Computed values

When a (10-10)-oriented WZ aluminum arsenide surface (13.9 Å film) is calculated with WC (remark: doubtful: it includes the strain energy of another functional's geometry), the surface energy γ is 0.7 J/m^2. We ran HSE06@PBE on a free-standing 2D crystal of BiSbTe2Se [R3m] (2 layers) (remark: doubtful) and found that its electron affinity (EA) is 4.9 eV. We ran rev-vdW-DF2 on Se7S [Cm] and found that its E_f is 0.1 eV atom⁻¹. When the (010) surface of ZrNiSi2 [Pmn21] (11.4 Å film) is calculated with PBE, the DOS within ~0.2 eV of EF is 0.503 states/eV per atom. When Ga2CO [R3m] is calculated with r²SCAN, the cell volume per atom is 12 Å³/atom. When Ga substituting for Ge in GeSi4C5 [I-4m2] (1 in 5) is calculated with PBE (remark: doubtful), the M_tot per cell is 0.418 μ_B and the highest spin magnetic moment among all atomic sites is 0.016 μ_B. We ran HSE06 on Pb substituting for Ga in a sheet of GaS (1 in 18) (remark: doubtful) and found that its M_tot per cell is 1 μ_B. When a sheet of ZrSSe [P3m1] (1 layer) is calculated with PBE+D3(BJ), the E_f is -1.4 eV atom⁻¹. When a free-standing 2D crystal of vanadium(III) chloride (VCl3) [R-3] (2 layers) is calculated with r2SCAN+rVV10, the magnetic moment per atom is 0.5 μB per atom. We ran r²SCAN on a neutral Sn vacancy defect (site 1 of 2) in Sn2Si3Ge5 [Cm] (30-atom cell) and found that its DOS within ~0.4 eV of EF is 0.196 states/eV per atom. We ran LDA on a free-standing 2D crystal of W2Se3S [Cm] (1 layer) and found that its ionization potential is 5.6 eV. When a neutral Zr vacancy defect (6-fold site) in zirconium hafnium nitride (Zr3Hf3N8) [Imm2] (28-atom cell) is calculated with r²SCAN (remark: doubtful), the M_tot per cell is 3.989 μ_B. When a neutral Ni vacancy defect in spinel nickel germanate (28-atom cell) is calculated with r2SCAN+rVV10, the M_tot per cell is 12 μ_B and the highest spin magnetic moment among all atomic sites is 1.612 μ_B. When aluminum gallium oxide (AlGaO3) [R3c] is calculated with SevenNet-0 (machine-learned potential), the E_f is -2.4 eV atom⁻¹. We ran r²SCAN on a neutral Sb vacancy defect (site 3 of 7) in gallium aluminum antimonide (Ga4Al3Sb7) [R3m] (42-atom cell) and found that its average outward displacement of the defect's nearest neighbors is -0.501 Å and its largest host-atom relaxation distance is 0.826 Å. We ran PBE on WMoSe3Te [C2/m] and found that its average electron effective mass is 0.52 m0. We ran PBEsol on a neutral P vacancy defect in filled skutterudite LaFe4P12 (34-atom cell) and found that its average outward displacement of the defect's nearest neighbors is 0.127 Å and its largest host-atom relaxation distance is 0.244 Å. When Li incorporated on the Mg sublattice in a sheet of MgH2O2 (1 in 7) is calculated with WC (remark: doubtful: it includes the strain energy of another functional's geometry), the energy of substitution is 4.4 eV. When the (001) surface of MgCuAl2 intermetallic [Cmcm] (14.2 Å film) is calculated with r²SCAN, the DOS within ~0.2 eV of EF is 0.324 states/eV per atom. When a (100)-oriented Rh2O3(II)-type alumina surface (10.6 Å film) is calculated with HSE06, the theoretical min. direct gap is 5.601 eV. Experimentally, bulk Al2O3 (α, R-3c) has a band gap of 8.8 eV (300 K). We ran LDA on inverse perovskite Ca3SnO (remark: doubtful) and found that its Voigt–Reuss–Hill shear modulus is 53.85 GPa, its Young's modulus (Voigt–Reuss–Hill average) is 127.0 GPa, its second-order elastic constant C11 is 129.3 GPa, its second-order elastic constant C12 is 34.44 GPa, its second-order elastic constant C44 is 58.62 GPa and its ν_VRH is 0.179. When NbW3S5Se3 [Cm] is calculated with PET-OMAD-S (machine-learned potential) (remark: doubtful: it includes the strain energy of another functional's geometry), the E_f is -0.9 eV atom⁻¹. When a (100)-oriented FeB-type hafnium monosilicide surface (13.6 Å film) is calculated with r²SCAN, the DOS within ~0.2 eV of EF is 0.437 states/eV per atom. We ran RPBE on a neutral Ge vacancy defect (next to 1 Ge and 3 Si) in Ge2Si3 [P-1] (30-atom cell) and found that its theoretical energy gap between occupied and unoccupied states is 0.000 eV.